PET-OMat-S (machine-learned potential) predicts that ordered ZnS₀.₄Se₀.₄Te₀.₂ [I4̄m2] has a lowest optical phonon at the zone centre (negative if imaginary) of 47.16 cm⁻¹.
vdW-DF-C09 predicts that MgZn₂O₃ [I4̄m2] (-2.4% biaxial strain parallel to (001)) has a lowest optical phonon at the zone centre (negative if imaginary) of 119.2 cm⁻¹.
DFT (r2SCAN) gives Na2CO3 [C2/m] (-0.75% biaxial strain in the (001) plane) a lowest optical phonon at the zone centre (negative if imaginary) of -58.33 cm⁻¹, a mean electronic relative permittivity of 2.277 and a long-wavelength refractive index (mean over directions) of 1.509. In the lab, unstrained Na2CO3 (C2/m) shows a refractive index of 1.535 (powder).
DFT-LDA gives TaP [I4₁md] (under uniaxial strain of -2.4% in the [100] direction) a lowest optical phonon at the zone centre (negative if imaginary) of 145.3 cm⁻¹.